Computed values

| compound | symmetry | theory | result |
|---|---|---|---|
| Hf4CN2 | I-4m2 | PET-MAD-S 1.6 (machine-learned potential) | elastic stiffness constant C44 132.4 GPa; isotropic Poisson ratio (VRH) 0.195; aggregate compressional wave velocity VP 5.409 km s⁻¹; speed of sound (shear waves, polycrystal) 3.330 km s⁻¹; elastic Debye temperature θD 459.3 K |
| MgCdZn2O4 | P3m1 | PET-OMat-S+D3(BJ) (machine-learned potential) | elastic stiffness constant C44 28.21 GPa; isotropic Poisson ratio (VRH) 0.374; aggregate compressional wave velocity VP 5.514 km s⁻¹; speed of sound (shear waves, polycrystal) 2.470 km s⁻¹; elastic Debye temperature θD 351.7 K |
| hexagonal Na₃P | - | PET-OMAD-S (machine-learned potential) | elastic stiffness constant C44 11.10 GPa; isotropic Poisson ratio (VRH) 0.251; aggregate compressional wave velocity VP 4.961 km s⁻¹; speed of sound (shear waves, polycrystal) 2.860 km s⁻¹; elastic Debye temperature θD 331.6 K |
| FeNi₅ | P6̄m2 | PET-OMat-S (machine-learned potential) | elastic stiffness constant C44 61.46 GPa; isotropic Poisson ratio (VRH) 0.303; aggregate compressional wave velocity VP 5.614 km s⁻¹; speed of sound (shear waves, polycrystal) 2.986 km s⁻¹; elastic Debye temperature θD 447.5 K |
| AgCuAl4 | R-3m | PET-MAD-S 1.6 (machine-learned potential) | elastic stiffness constant C44 47.51 GPa; isotropic Poisson ratio (VRH) 0.294; aggregate compressional wave velocity VP 5.977 km s⁻¹; speed of sound (shear waves, polycrystal) 3.229 km s⁻¹; elastic Debye temperature θD 415.1 K |
| La₂PbSnO₆ | R3̄ | PET-OMAD-S (machine-learned potential) | elastic stiffness constant C44 27.10 GPa; isotropic Poisson ratio (VRH) 0.350; aggregate compressional wave velocity VP 4.392 km s⁻¹; speed of sound (shear waves, polycrystal) 2.109 km s⁻¹; elastic Debye temperature θD 276.7 K |
| WPt₂Ni | I4/mmm | SevenNet-l3i5 (machine-learned potential) | elastic stiffness constant C44 117.6 GPa; isotropic Poisson ratio (VRH) 0.353; aggregate compressional wave velocity VP 4.616 km s⁻¹; speed of sound (shear waves, polycrystal) 2.198 km s⁻¹; elastic Debye temperature θD 301.4 K |
| BaCu₂In | R3̄m | PET-OMat-S (machine-learned potential) | elastic stiffness constant C44 9.36 GPa; isotropic Poisson ratio (VRH) 0.347; aggregate compressional wave velocity VP 3.217 km s⁻¹; speed of sound (shear waves, polycrystal) 1.556 km s⁻¹; elastic Debye temperature θD 177.3 K |
| TiNbMoPt | F-43m | DFT-PBEsol | elastic stiffness constant C44 87.86 GPa; isotropic Poisson ratio (VRH) 0.338; aggregate compressional wave velocity VP 5.397 km s⁻¹; speed of sound (shear waves, polycrystal) 2.672 km s⁻¹; elastic Debye temperature θD 356.5 K |
| CuGePAs | R3m | PET-OMat-S (machine-learned potential) | elastic stiffness constant C44 24.18 GPa; isotropic Poisson ratio (VRH) 0.340; aggregate compressional wave velocity VP 4.627 km s⁻¹; speed of sound (shear waves, polycrystal) 2.277 km s⁻¹; elastic Debye temperature θD 278.1 K |
| VRh₄ | I4/m | PET-OMat-S (machine-learned potential) | elastic stiffness constant C44 169.3 GPa; isotropic Poisson ratio (VRH) 0.281; aggregate compressional wave velocity VP 6.063 km s⁻¹; speed of sound (shear waves, polycrystal) 3.349 km s⁻¹; elastic Debye temperature θD 462.4 K |
| Ca2AuMg | P4/mmm | MACE-MPA-0 (machine-learned potential) | elastic stiffness constant C44 24.33 GPa; isotropic Poisson ratio (VRH) 0.272; aggregate compressional wave velocity VP 3.358 km s⁻¹; speed of sound (shear waves, polycrystal) 1.881 km s⁻¹; elastic Debye temperature θD 207.5 K |
| Co₂AlSi | Fm3̄m | hybrid DFT (HSE06) | elastic stiffness constant C44 125.0 GPa; maximum site-projected spin moment 0.911 μ_B; isotropic Poisson ratio (VRH) 0.274; aggregate compressional wave velocity VP 7.402 km s⁻¹; speed of sound (shear waves, polycrystal) 4.130 km s⁻¹; elastic Debye temperature θD 619.6 K |
| YTaAs | I4/mmm | HSEsol | elastic stiffness constant C44 83.88 GPa; isotropic Poisson ratio (VRH) 0.260 |
| KCdP | P-6m2 | PET-OMAD-S (machine-learned potential) | elastic stiffness constant C44 9.85 GPa; isotropic Poisson ratio (VRH) 0.259; aggregate compressional wave velocity VP 3.853 km s⁻¹; speed of sound (shear waves, polycrystal) 2.197 km s⁻¹; elastic Debye temperature θD 240.4 K |
| In₅GaNP₄As | R3 | MACE-MPA-0+D3(BJ) (machine-learned potential) | elastic stiffness constant C44 24.30 GPa; highest phonon frequency at q = 0 for the cell used in the calculation 434.2 cm^-1; enthalpy of mixing ΔH_mix from the R3 end members In₆NP₄As and Ga₆NP₄As -14.42 meV per atom; isotropic Poisson ratio (VRH) 0.333; empirically predicted hardness HV 4.324 GPa; aggregate compressional wave velocity VP 4.716 km s⁻¹ |